First-principles data

Task: estimate the r²SCAN result for an O atom (bonded to 1 In and 2 Ga; 3.31 Å from the defect) at interstitial H (charge +1; as a hydroxyl; nearest metals Ga at 2.5 Å, In at 2.6 Å, Zn at 2.7 Å, In at 2.8 Å and Ga at 2.8 Å) in amorphous indium gallium zinc oxide with an atomic ratio of In:Ga:Zn = 2:3:1 (remark: not checked against measurements; a learned potential made the glass; without the cell's charged background, about 0.2 eV higher per unit of positive charge; with the core hole its sign may differ).
Answer: initial-state O 1s binding-energy shift (relative to its element's mean in the defect-free film) 0.21 eV and initial-state O 1s binding-energy shift (relative to the same atom without the defect) -0.04 eV

Q: What does r²SCAN give for an O atom (bonded to 2 Ga and 1 Zn; 3.58 Å from the defect) at an O vacancy holding two H (charge 0; as two H on metals; the missing O was bonded to 3 Ga and 1 Zn; nearest metals Ga at 1.7 Å, Ga at 2.0 Å, Ga at 2.4 Å, Zn at 2.7 Å and Ga at 3.5 Å) in amorphous In-Ga-Zn oxide (In:Ga:Zn = 1:4:1) (remark: not checked against measurements; a learned potential made the glass; with the core hole its sign may differ)?
A: The initial-state O 1s binding-energy shift (relative to its element's mean in the defect-free film) is -0.50 eV and the initial-state O 1s binding-energy shift (relative to the same atom without the defect) is 0.10 eV.

Q: What does r²SCAN give for an O atom (bonded to 2 In and 1 Zn; 3.94 Å from the defect) at interstitial H (charge +1; as a hydroxyl; nearest metals In at 2.7 Å, In at 2.8 Å, Zn at 2.8 Å, In at 2.9 Å and In at 3.1 Å) in amorphous ternary oxide containing indium and zinc in a mole ratio of 2 to 1 (remark: not checked against measurements; a learned potential made the glass; without the cell's charged background, about 0.2 eV higher per unit of positive charge; with the core hole its sign may differ)?
A: The initial-state O 1s binding-energy shift (relative to its element's mean in the defect-free film) is -0.05 eV and the initial-state O 1s binding-energy shift (relative to the same atom without the defect) is -0.07 eV.

Task: estimate the r²SCAN result for an O atom (bonded to 1 Ga and 2 Zn; 3.42 Å from the defect) at an O vacancy holding one H (charge +1; as H on metal; the missing O was bonded to 1 Ga and 3 Zn; nearest metals Ga at 1.9 Å, Zn at 2.1 Å, Zn at 2.7 Å, Ga at 2.8 Å and Zn at 3.1 Å) in amorphous ternary oxide containing gallium and zinc in a mole ratio of 1 to 1 (remark: not checked against measurements; a learned potential made the glass; without the cell's charged background, about 0.2 eV higher per unit of positive charge; with the core hole its sign may differ).
Answer: initial-state O 1s binding-energy shift (relative to its element's mean in the defect-free film) -0.27 eV and initial-state O 1s binding-energy shift (relative to the same atom without the defect) -0.06 eV

Q: What does r²SCAN give for an O atom (neighbours Zn at 1.91 Å (which has 4 O), Zn at 1.94 Å (5 O), In at 2.07 Å (5 O), In at 2.34 Å (6 O)) in amorphous In-Zn oxide (In:Zn = 5:1) (defect-free, quenched sample 5) (remark: not checked against measurements; a learned potential made the glass)?
A: The initial-state O 1s binding-energy shift (relative to its element's mean in the defect-free film) is -0.01 eV.

Q: What does r²SCAN give for an O atom (bonded to 3 Ga; 3.84 Å from the defect) at an O vacancy (charge 0; the missing O was bonded to 1 Ga and 2 Zn; nearest metals Ga at 1.5 Å, Zn at 1.6 Å, Zn at 2.5 Å, Ga at 3.2 Å and Ga at 3.5 Å) in amorphous ternary oxide containing gallium and zinc in a mole ratio of 5 to 1 (remark: not checked against measurements; a learned potential made the glass; with the core hole its sign may differ)?
A: The initial-state O 1s binding-energy shift (relative to its element's mean in the defect-free film) is -0.45 eV and the initial-state O 1s binding-energy shift (relative to the same atom without the defect) is 0.03 eV.

Task: estimate the r²SCAN result for an O atom (bonded to 4 In; 3.12 Å from the defect) at interstitial H (charge +1; as a hydroxyl; nearest metals In at 2.4 Å, In at 2.7 Å, In at 2.7 Å, In at 2.8 Å and In at 2.8 Å) in amorphous In2O3 (remark: not checked against measurements; a learned potential made the glass; without the cell's charged background, about 0.2 eV higher per unit of positive charge; with the core hole its sign may differ).
Answer: initial-state O 1s binding-energy shift (relative to its element's mean in the defect-free film) 0.30 eV and initial-state O 1s binding-energy shift (relative to the same atom without the defect) 0.03 eV

Q: What does r²SCAN give for an O atom (bonded to 2 In and 2 Ga; 3.50 Å from the defect) at an O vacancy (charge +2; the missing O was bonded to 2 In and 2 Ga; nearest metals In at 1.8 Å, Ga at 2.1 Å, In at 2.2 Å, Ga at 2.6 Å and Ga at 3.4 Å) in amorphous ternary oxide containing indium and gallium in a mole ratio of 2 to 1 (remark: not checked against measurements; a learned potential made the glass; includes a lasting rearrangement of the glass; without the cell's charged background, about 0.2 eV higher per unit of positive charge; with the core hole its sign may differ)?
A: The initial-state O 1s binding-energy shift (relative to its element's mean in the defect-free film) is 0.47 eV and the initial-state O 1s binding-energy shift (relative to the same atom without the defect) is 0.26 eV.

Task: estimate the r²SCAN result for an O atom (bonded to 1 In and 3 Zn; 3.35 Å from the defect) at an O vacancy with one H 2.4 Å away (charge -1; as H on metal; the missing O was bonded to 1 In, 1 Ga and 2 Zn; the metals nearest to the vacant site are Zn at 1.5 Å, Zn at 1.6 Å, In at 2.0 Å, Ga at 3.0 Å and Ga at 3.6 Å) in amorphous In-Ga-Zn oxide (In:Ga:Zn = 1:1:2) (remark: not checked against measurements; a learned potential made the glass; it may ionize in a larger cell; metals trap two of the electrons, and in HSE06 such forms are almost never as stable as charge +1; includes a lasting rearrangement of the glass; without the cell's charged background, about 0.2 eV higher per unit of positive charge; with the core hole its sign may differ).
Answer: initial-state O 1s binding-energy shift (relative to its element's mean in the defect-free film) 0.22 eV and initial-state O 1s binding-energy shift (relative to the same atom without the defect) -0.16 eV

Q: What does r²SCAN give for an O atom (bonded to 1 In and 3 Zn; 3.62 Å from the defect) at interstitial H (charge -1; as a hydroxyl; nearest metals Zn at 2.5 Å, Zn at 2.6 Å, Ga at 2.7 Å, In at 2.7 Å and In at 2.8 Å) in amorphous indium gallium zinc oxide with an atomic ratio of In:Ga:Zn = 5:1:6 (remark: not checked against measurements; a learned potential made the glass; it may ionize in a larger cell; metals trap two of the electrons, and in HSE06 such forms are almost never as stable as charge +1; includes a lasting rearrangement of the glass; without the cell's charged background, about 0.2 eV higher per unit of positive charge; with the core hole its sign may differ)?
A: The initial-state O 1s binding-energy shift (relative to its element's mean in the defect-free film) is 0.35 eV and the initial-state O 1s binding-energy shift (relative to the same atom without the defect) is 0.29 eV.

Q: What does r²SCAN give for an O atom (bonded to 1 In and 2 Ga; 2.44 Å from the defect) at an O vacancy with one H 3.0 Å away (charge -1; as H on metal; the missing O was bonded to 3 Ga; the metals nearest to the vacant site are Ga at 1.4 Å, Ga at 1.7 Å, Ga at 2.2 Å, Ga at 3.5 Å and Ga at 3.5 Å) in amorphous ternary oxide containing indium and gallium in a mole ratio of 1 to 5 (remark: not checked against measurements; a learned potential made the glass; metals trap two of the electrons, and in HSE06 such forms are almost never as stable as charge +1; includes a lasting rearrangement of the glass; without the cell's charged background, about 0.2 eV higher per unit of positive charge; with the core hole its sign may differ)?
A: The initial-state O 1s binding-energy shift (relative to its element's mean in the defect-free film) is 0.01 eV and the initial-state O 1s binding-energy shift (relative to the same atom without the defect) is -0.01 eV.

Q: What does r²SCAN give for an O atom (bonded to 2 In, 1 Ga and 1 Zn; 3.56 Å from the defect) at interstitial H (charge +1; as a hydroxyl; nearest metals In at 2.5 Å, In at 2.5 Å, In at 2.6 Å, In at 3.1 Å and Ga at 3.3 Å) in amorphous indium gallium zinc oxide with an atomic ratio of In:Ga:Zn = 3:2:1 (remark: not checked against measurements; a learned potential made the glass; without the cell's charged background, about 0.2 eV higher per unit of positive charge; with the core hole its sign may differ)?
A: The initial-state O 1s binding-energy shift (relative to its element's mean in the defect-free film) is 0.39 eV and the initial-state O 1s binding-energy shift (relative to the same atom without the defect) is 0.02 eV.

Q: What does r²SCAN give for an O atom (bonded to 2 In and 2 Zn; 3.23 Å from the defect) at interstitial H (charge -1; as H on metal; nearest metals Zn at 1.6 Å, In at 2.2 Å, Zn at 2.4 Å, In at 3.1 Å and Zn at 3.1 Å) in amorphous ternary oxide containing indium and zinc in a mole ratio of 1 to 2 (remark: not checked against measurements; a learned potential made the glass; usually not the lowest form at this charge; without the cell's charged background, about 0.2 eV higher per unit of positive charge; with the core hole its sign may differ)?
A: The initial-state O 1s binding-energy shift (relative to its element's mean in the defect-free film) is 0.10 eV and the initial-state O 1s binding-energy shift (relative to the same atom without the defect) is 0.05 eV.

Q: What does r²SCAN give for an O atom (bonded to 1 In and 2 Ga; 2.57 Å from the defect) at an O vacancy holding one H (charge +1; as H on metal; the missing O was bonded to 1 In and 2 Ga; nearest metals Ga at 1.7 Å, In at 2.7 Å, Ga at 2.9 Å, Ga at 3.0 Å and Zn at 3.1 Å) in amorphous indium gallium zinc oxide with an atomic ratio of In:Ga:Zn = 1:2:1 (remark: not checked against measurements; a learned potential made the glass; without the cell's charged background, about 0.2 eV higher per unit of positive charge; with the core hole its sign may differ)?
A: The initial-state O 1s binding-energy shift (relative to its element's mean in the defect-free film) is -0.10 eV and the initial-state O 1s binding-energy shift (relative to the same atom without the defect) is 0.30 eV.

Q: What does r²SCAN give for an O atom (bonded to 3 Ga; 2.92 Å from the defect) at an O vacancy (charge 0; the missing O was bonded to 4 Ga; nearest metals Ga at 2.0 Å, Ga at 2.1 Å, Ga at 2.3 Å, Ga at 2.3 Å and Ga at 3.1 Å) in amorphous Ga2O3 (remark: not checked against measurements; a learned potential made the glass; with the core hole its sign may differ)?
A: The initial-state O 1s binding-energy shift (relative to its element's mean in the defect-free film) is 0.44 eV and the initial-state O 1s binding-energy shift (relative to the same atom without the defect) is 0.05 eV.

Q: What does r²SCAN give for an O atom (bonded to 1 In and 2 Ga; 2.54 Å from the defect) at an O vacancy holding one H (charge +1; as H on metal; the missing O was bonded to 1 In and 2 Ga; nearest metals Ga at 1.8 Å, Ga at 1.9 Å, In at 2.1 Å, Ga at 3.0 Å and Ga at 3.3 Å) in amorphous ternary oxide containing indium and gallium in a mole ratio of 1 to 2 (remark: not checked against measurements; a learned potential made the glass; without the cell's charged background, about 0.2 eV higher per unit of positive charge; with the core hole its sign may differ)?
A: The initial-state O 1s binding-energy shift (relative to its element's mean in the defect-free film) is 0.02 eV and the initial-state O 1s binding-energy shift (relative to the same atom without the defect) is 0.50 eV.

Q: What does r²SCAN give for an O atom (neighbours Ga at 1.82 Å (which has 4 O), Ga at 2.05 Å (5 O), In at 2.19 Å (5 O); 2.48 Å from the defect) at an O vacancy with one H 3.3 Å away (charge -1; as H on metal; the missing O was bonded to 1 In and 2 Ga; the metals nearest to the vacant site are In at 1.5 Å, Ga at 1.7 Å, Ga at 2.7 Å, Ga at 3.5 Å and In at 3.7 Å) in amorphous ternary oxide containing indium and gallium in a mole ratio of 1 to 1 (remark: not checked against measurements; a learned potential made the glass; metals trap two of the electrons, and in HSE06 such forms are almost never as stable as charge +1; without the cell's charged background, about 0.2 eV higher per unit of positive charge; with the core hole its sign may differ)?
A: The initial-state O 1s binding-energy shift (relative to its element's mean in the defect-free film) is -0.51 eV and the initial-state O 1s binding-energy shift (relative to the same atom without the defect) is -0.78 eV.

Q: What does r²SCAN give for an O atom (bonded to 2 In and 2 Zn; 3.22 Å from the defect) (the lower in shift of 2 such) at an O vacancy holding two H (charge 0; as two H on metals; the missing O was bonded to 2 In and 1 Zn; nearest metals Zn at 2.0 Å, In at 2.1 Å, Zn at 2.9 Å, In at 3.1 Å and Zn at 3.4 Å) in amorphous In-Ga-Zn oxide (In:Ga:Zn = 2:1:2) (remark: not checked against measurements; a learned potential made the glass; includes a lasting rearrangement of the glass; with the core hole its sign may differ)?
A: The initial-state O 1s binding-energy shift (relative to its element's mean in the defect-free film) is -0.15 eV and the initial-state O 1s binding-energy shift (relative to the same atom without the defect) is 0.15 eV.

Task: estimate the r²SCAN result for an O atom (bonded to 2 In, 1 Ga and 1 Zn; 3.26 Å from the defect) at an O vacancy with one H 2.2 Å away (charge -1; as H on metal; the missing O was bonded to 1 In, 1 Ga and 1 Zn; the metals nearest to the vacant site are In at 1.6 Å, Ga at 1.7 Å, Zn at 2.5 Å, Zn at 2.7 Å and Ga at 3.7 Å) in amorphous InGaZnO4 (remark: not checked against measurements; a learned potential made the glass; metals trap two of the electrons, and in HSE06 such forms are almost never as stable as charge +1; without the cell's charged background, about 0.2 eV higher per unit of positive charge; with the core hole its sign may differ).
Answer: initial-state O 1s binding-energy shift (relative to its element's mean in the defect-free film) 0.12 eV and initial-state O 1s binding-energy shift (relative to the same atom without the defect) -0.13 eV

Task: estimate the r²SCAN result for an O atom (bonded to 1 Ga and 2 Zn; 3.36 Å from the defect) at an O vacancy (charge 0; the missing O was bonded to 4 Zn; nearest metals Zn at 1.6 Å, Zn at 1.8 Å, Zn at 1.9 Å, Zn at 2.6 Å and Ga at 3.5 Å) in amorphous In-Ga-Zn oxide (In:Ga:Zn = 1:3:6) (remark: not checked against measurements; a learned potential made the glass; with the core hole its sign may differ).
Answer: initial-state O 1s binding-energy shift (relative to its element's mean in the defect-free film) -0.45 eV and initial-state O 1s binding-energy shift (relative to the same atom without the defect) 0.01 eV

Q: What does r²SCAN give for an O atom (bonded to 2 Ga and 2 Zn; 3.19 Å from the defect) at interstitial H (charge -1; as a hydroxyl; nearest metals Zn at 2.2 Å, Zn at 2.4 Å, Zn at 2.4 Å, Zn at 2.4 Å and Zn at 2.7 Å) in amorphous ternary oxide containing gallium and zinc in a mole ratio of 1 to 2 (remark: not checked against measurements; a learned potential made the glass; metals trap two of the electrons, and in HSE06 such forms are almost never as stable as charge +1; includes a lasting rearrangement of the glass; without the cell's charged background, about 0.2 eV higher per unit of positive charge; with the core hole its sign may differ)?
A: The initial-state O 1s binding-energy shift (relative to its element's mean in the defect-free film) is -0.18 eV and the initial-state O 1s binding-energy shift (relative to the same atom without the defect) is 0.01 eV.

Q: What does r²SCAN give for an O atom (bonded to 1 In and 3 Zn; 3.42 Å from the defect) at an O vacancy (charge 0; the missing O was bonded to 1 In and 2 Zn; nearest metals Zn at 1.7 Å, In at 1.8 Å, Zn at 2.3 Å, Zn at 3.4 Å and Zn at 3.5 Å) in amorphous ternary oxide containing indium and zinc in a mole ratio of 1 to 1 (remark: not checked against measurements; a learned potential made the glass; the structure isn't a minimum in HSE06; with the core hole its sign may differ)?
A: The initial-state O 1s binding-energy shift (relative to its element's mean in the defect-free film) is -0.16 eV and the initial-state O 1s binding-energy shift (relative to the same atom without the defect) is -0.16 eV.

Task: estimate the r²SCAN result for an O atom (bonded to 1 In and 3 Zn; 2.98 Å from the defect) at interstitial H (charge -1; as a hydroxyl; nearest metals Zn at 2.4 Å, Zn at 2.4 Å, Zn at 2.7 Å, Zn at 2.8 Å and Zn at 2.9 Å) in amorphous ternary oxide containing indium and zinc in a mole ratio of 1 to 3 (remark: not checked against measurements; a learned potential made the glass; it may ionize in a larger cell; metals trap two of the electrons, and in HSE06 such forms are almost never as stable as charge +1; includes a lasting rearrangement of the glass; without the cell's charged background, about 0.2 eV higher per unit of positive charge; with the core hole its sign may differ).
Answer: initial-state O 1s binding-energy shift (relative to its element's mean in the defect-free film) 0.08 eV and initial-state O 1s binding-energy shift (relative to the same atom without the defect) -0.39 eV

Task: estimate the r²SCAN result for an O atom (bonded to 4 Zn; 3.38 Å from the defect) at interstitial H (charge -1; as a hydroxyl; nearest metals Zn at 2.2 Å, Zn at 2.3 Å, Zn at 2.4 Å, Zn at 2.4 Å and Zn at 2.5 Å) in amorphous ternary oxide containing indium and zinc in a mole ratio of 1 to 5 (remark: not checked against measurements; a learned potential made the glass; metals trap two of the electrons, and in HSE06 such forms are almost never as stable as charge +1; includes a lasting rearrangement of the glass; without the cell's charged background, about 0.2 eV higher per unit of positive charge; with the core hole its sign may differ).
Answer: initial-state O 1s binding-energy shift (relative to its element's mean in the defect-free film) -0.29 eV and initial-state O 1s binding-energy shift (relative to the same atom without the defect) -0.45 eV